1. PtPd8As2 [P-1], neutral As-on-Pd antisite (next to 3 As, 8 Pd and 1 Pt), 33-atom cell, from the pure elements: r2SCAN+D3(BJ)-ATM (remark: doubtful: it includes the strain energy of another functional's geometry) formation energy 0.15 eV
2. Mg2HfPd9 [P4/mmm], neutral palladium vacancy defect (VPd) (site 2 of 4), 48-site supercell, all Δμ = 0 relative to the elemental phases: BEEF-vdW (remark: doubtful: it includes the strain energy of another functional's geometry) formation energy 1.07 eV